First-principles data

With r2SCAN, we obtain for Sc6Bi2As (P-62m, No. 189) a number of electrons in occupied 3d states per Sc atom of 2.0, a centre of gravity of the occupied Sc 3d states with respect to the Fermi energy of -1.31 eV, a number of electrons in occupied 6s states per Bi atom of 1.6, a centre of gravity of the occupied Bi 6s states with respect to the Fermi energy of -11.47 eV, a number of electrons in occupied 6p states per Bi atom of 3.9 and a centre of gravity of the occupied Bi 6p states with respect to the Fermi energy of -3.12 eV.
With r2SCAN, we obtain for HfCu6Ga6 (Immm, No. 71) a number of electrons in occupied 4p states per Ga atom of 2.4 and a centre of gravity of the occupied Ga 4p states with respect to the Fermi energy of -4.05 eV.
With r2SCAN+rVV10, we obtain for cesium tetrabromothallate(III) (P2_12_12_1, No. 19) a number of electrons in occupied 5p states per Cs atom of 6.0, a centre of gravity of the occupied Cs 5p states with respect to the top of the valence band of -6.55 eV, a number of electrons in occupied 6s states per Tl atom of 1.1, a centre of gravity of the occupied Tl 6s states with respect to the top of the valence band of -5.79 eV, a number of electrons in occupied 6p states per Tl atom of 1.4 and a number of electrons in occupied 4p states per Br atom of 5.4.
With r2SCAN, we obtain for CsCl-type LuCd (Pm-3m) a number of electrons in occupied 5d states per Lu atom of 2.5, a centre of gravity of the occupied Lu 5d states with respect to the Fermi energy of -1.94 eV, a number of electrons in occupied 4f states per Lu atom of 14, a centre of gravity of the occupied Lu 4f states with respect to the Fermi energy of -5.59 eV, a number of electrons in occupied 4d states per Cd atom of 9.9 and a centre of gravity of the occupied Cd 4d states with respect to the Fermi energy of -9.08 eV.